Calculated properties

## AlNbCl$_{8}$ (C2/m)
HSE06 results
theoretical band gap: 3.26 eV

## KTa8B2Te8 (Cm)
r2SCAN results
volume: 27.0 Å³ per atom

## Bi$_{6}$Cu$_{5}$O$_{12}$ (P$\bar{1}$)
PBEsol results
bulk modulus: 49 GPa

## ScRhO$_{3}$ (P2$_{1}$/c)
r2SCAN results
net moment: 0.00 μB per atom

## NaMoNi$_{4}$Cu$_{2}$ (I$\bar{4}$m2)
r2SCAN results
energy of formation: 0.07 eV per atom

## YPt2Al (P63/mmc), (10-16) surface
r2SCAN results
work function: 3.60 eV

## Cu$_{5}$InSi$_{2}$Se$_{8}$ (P1)
r2SCANh results
energy of formation: -0.43 eV per atom

## Sc$_{6}$Al$_{2}$N (Fm$\bar{3}$m)
r2SCAN results
density: 3.22 g/cm³
energy above competing phases: 50 meV/atom
cohesive energy: 4.76 eV/atom
states at Fermi level: 0.90 per eV per atom

## Cd$_{2}$Al$_{4}$S$_{7}$ (Cmm2), neutral Cd vacancy
r2SCAN+rVV10 results
change of the net moment by a vacancy: 0.00 μB

## Ga$_{8}$O$_{11}$F$_{2}$ (0 0 1) surface (C2/m)
r2SCAN+rVV10 results
semilocal electron affinity: 4.13 eV
semilocal ionisation energy: 5.17 eV

## SrAg$_{2}$SiSe$_{4}$ (I222)
r2SCAN+rVV10 results
bulk modulus: 47 GPa

## Sc3TiAs4 (P63/mmc)
r2SCAN results
bulk modulus: 98 GPa

## CsNbTeO$_{6}$ (1 1 1) surface (P4$_{1}$22)
r2SCAN results
remark: may be polar
surface energy: 1.12 J/m²

## ZrTa$_{2}$C$_{3}$ (P$\bar{3}$m1)
r2SCAN results
bulk modulus: 301 GPa

## Th$_{2}$Ir$_{2}$Pt$_{4}$Ga (C2/m), spin-restricted
r2SCAN results
density: 16.88 g/cm³
cohesive energy: 6.72 eV/atom
states at Fermi level: 0.348 per eV per atom

## BeGeAs$_{2}$ (Pna2$_{1}$)
r2SCAN results
net moment: 0.00 μB per atom

## CsSb$_{4}$O$_{6}$I (P6/mmm)
HSE06 results
theoretical band gap: 3.40 eV

## Sc$_{5}$Si$_{3}$ (P6$_{3}$/mcm)
r2SCAN results
volume: 19.6 Å³ per atom

## Ba$_{2}$B$_{2}$O$_{5}$ (P2$_{1}$/c)
r2SCAN results
volume: 15.9 Å³ per atom

## MoSe2 (P31m)
DD-r2SCANH with spin-orbit coupling results
theoretical band gap: 0.78 eV
experiment: MoSe2 (P63/mmc): band gap 1.06 eV (single crystal, indirect, photocurrent spectroscopy)

## vacancy-ordered double perovskite Cs$_{2}$HfI$_{6}$
r2SCAN+rVV10 results
energy of formation: -1.46 eV per atom

## BaPtO3 (P63cm)
HSE06 results
theoretical least direct gap: 3.76 eV

## X2-Y$_{2}$SiO$_{5}$ (1 0 $\bar{1}$) surface
r2SCAN results
surface energy: 1.10 J/m²

## TaS2 (P-62c), (0001) surface
r2SCAN+rVV10 results
surface energy: 0.16 J/m²